First-principles data

Within PBE+D3(BJ), AlBP2 in P-6m2 (at 1.5 GPa) is found to have a cell volume per atom of 14 Å³/atom.